Calculated properties

* junitoite (CaZn2Si2O7·H2O): r2SCAN zz component of the Ca electric-field-gradient tensor in its principal axis system 1.81 ×10²¹ V/m², EFG asymmetry parameter η at the Ca site 0.84, Ca NQCC (absolute value) 1.78 MHz, highest Ca NQR frequency 0.353 MHz, zz component of the Zn electric-field-gradient tensor in its principal axis system -3.11 ×10²¹ V/m², EFG asymmetry parameter η at the Zn site 0.74
* monoclinic Sn2Ag2Ba3 (C2/m, monoclinic): r2SCAN unscreened Drude plasma energy 2.34 eV, lowest bare plasma energy over all polarisations 1.22 eV, position of the lowest plasmon resonance 9.67 eV, fraction of incident sunlight absorbed by an opaque specimen 56 %, T_vis of a 10 nm film 33 %, hyperbolic window width 0.16 eV
* monoclinic Ca6SiN2 (C2/m, monoclinic): r2SCAN+rVV10 electron population outside the atomic regions per formula unit 0.38
* monoclinic Ga2CaBr8 (C2/m, monoclinic): r2SCAN+rVV10 energy above the ground-state hull 6 meV/atom, E_coh per atom 3.13 eV atom⁻¹, ρ_calc 3.76 g/cm³
* tetragonal CrPtGeO6 (P42nm, tetragonal): r2SCAN average atomic basin volume of platinum from Bader analysis 11.9 Å3, average atomic basin volume of chromium from Bader analysis 6.9 Å3, average atomic basin volume of germanium from Bader analysis 6.1 Å3, average atomic basin volume of oxygen from Bader analysis 10.7 Å3
* monoclinic GeVMoO6 (Pc, monoclinic): r2SCAN+U average atomic basin volume of germanium from Bader analysis 6.1 Å3, average atomic basin volume of vanadium from Bader analysis 7.0 Å3, average atomic basin volume of molybdenum from Bader analysis 10.2 Å3, average atomic basin volume of oxygen from Bader analysis 11.5 Å3
* tetragonal Cu2SiTe4 (I-42m, tetragonal): r2SCAN+rVV10 bulk resistivity times mean free path along the axis where the product is largest 24.0 ×10⁻¹⁶ Ω m²
* rhombohedral Sn3BaAs3 (R-3, rhombohedral): r2SCAN+rVV10 avg. Im ε_inter for λ from 800 to 2500 nm 8.2